{"formula": "OH-terminated amorphous SiO2 (4.1 OH nm⁻²)", "case": "reaction O-H* + Ru(dmbd)(CO)3 → O-Ru(CO)3(dmbd·H)* (Ru(dmbd)(CO)3 = tricarbonyl(2,3-dimethylbutadiene)ruthenium) at a full inhibitor layer of butylphosphonic acid (bound by BuPO3H2 + OH* → PC4H10O3* + H2O; 3.4 per nm²), 1.45 nm² cell, gas at 10 Pa", "xc": "transition-state theory on ωB97M-V//r²SCAN+rVV10", "remark": "not checked against measurements; from a constrained structure, not a true saddle; one patch of a glass that a learned potential made; the slab has a lower form; with estimated vibrations", "log10 of the first-order rate constant for reaction of the adsorbed species, in s⁻¹, at 250 °C": -34.7}